Simulation summary

Co6Ir (space group R-3m); r2SCAN; net moment 1.8 μB/atom
H3IrO3 (space group P212121); r2SCAN; energy of formation -0.9 eV/atom
AlC2Ca (space group P-31m); r2SCAN+rVV10; energy of formation -0.1 eV/atom
CaMnTiN3 (space group Pmmn); r2SCAN; energy of formation -1.3 eV/atom
GeMnNi (space group F-43m), (210) surface plane; r2SCAN; surface energy 1.6 J/m2
half-Heusler AsIrTi; the RPA on formation and cohesion (on r2SCAN's orbitals); cohesive energy by the RPA 5.74 eV per atom
In12P10S3 (space group Cmc21); r2SCAN+rVV10; shear modulus 24 GPa; Young's modulus 62 GPa
NaFe4N4 (space group I4/m); PBEsol; density 5.91 g/cm³; energy above competing phases 65 meV/atom; states at Fermi level 0.62 per eV per atom
Ga2Mn3V3 (space group Pn-3m), double counting: fixed, bands: r2scan, kelvin: 600; r2SCAN+DMFT at 600 K with a fixed double counting, paramagnetic; paramagnet's gap by DMFT 0.0 eV; paramagnet's largest lasting local moment along one axis by DMFT 1.20 μB; largest instantaneous local moment along one axis by DMFT 2.35 μB
beta-potassium silanide (space group Pnma); r2SCANh; mass that the first step gives off as H2 2.87 %
BF6Rh (space group C2/m); r2SCAN; net moment 0.0 μB/atom
Cu5Ti (space group F-43m); r2SCAN; volume 12 Å³/atom